Calculated properties

Formula  Space group  Case  Method  Result
HgCdS2  I-42d, No. 122  -  Stillinger-Weber (force field)  V/N 25.0 Å³ per atom
Sc3GeSe2  Immm  +3% uniaxial strain along [100]  GGA-PBEsol  calculated electronic band gap 0.00 eV
MgNa2SiSe4  I-42m, No. 121  lattice parameters set to Na2CdSiSe4 values  HSE  calculated electronic band gap 2.96 eV
La3Sn  I4/mmm  -  GGA-PBEsol  Debye temperature ΘD from the average sound velocity 194.9 K